{"compound": "bare W(110) slab", "system": "Cl atom (in Cl3Ti; bonded to Ti) of the adsorbed product of the step TiCl4 → TiCl3* + Cl*, θ = 0.88 nm⁻²", "method": "r²SCAN ΔSCF on r²SCAN+rVV10 geometries", "remark": "not checked against measurements; the product may have lower forms", "ΔBE(Cl 2p3/2) vs. Cl bonded to Ti in TiCl4(g) (adsorbate-free surface work function Φ added) [eV]": -2.81, "Cl 2p3/2 BE shift, initial-state part (adsorbate-free surface WF added, reference: Cl bonded to Ti in gas-phase TiCl4) [eV]": -0.80, "Cl 2p3/2 BE shift due to final-state effects, referenced to Cl bound to Ti in TiCl4 vapor (WF of the adsorbate-free surface added to the BE) [eV]": -2.01}